Calculated properties

Na2SrSnCl6 (space group R3, rhombohedral) by r2SCAN → orientationally averaged effective hole mass (harmonic average) 4.281 m₀
Ca2FeCo3Si2P2 (space group C2, monoclinic) by HSE06 → electronic DOS in a window of about ±0.2 eV centered on the Fermi energy 0.227 states/eV per atom
PtRhCuAl3 (space group I4/mmm, tetragonal) by r2SCAN → V/N 14 Å^3/atom
Ni2CuAl3 (space group P-3m1, trigonal) by r2SCAN → compression modulus 164 GPa
MgSc2In (space group C2/m, monoclinic) by LAK → calculated bandgap 0.0 eV
TiZn5 (space group Cmmm, orthorhombic) by r2SCAN → formation energy per atom -0.1 eV per atom
Ti3Ir2Pd (space group P4/mmm, tetragonal) by vdW-DF-cx → calculated bandgap 0.0 eV
Ga4AlSb5 (space group I-4) by HSE06 → formation energy per atom -0.3 eV per atom